Compound; System; Functional; TS distance between the Si and Ge atoms that become bonded [Å]; TS distance between the Cl and Si atoms that become bonded [Å]; d(Si–Cl) at the TS (bond cleaved) [Å]; Lower bound on ν_imag at the transition state [cm-1]
otherwise hydrogen-covered germanium (001)-(2×1) surface; "reaction SiHCl3(g) → SiHCl2* + Cl* (dissociative adsorption; SiHCl2 goes to the Ge atom and Cl to the Si atom) at the two atoms of one dimer (bare Ge and bare Si), 2.56 nm² cell"; r2SCAN+rVV10; 3.01; 2.41; 2.17; 89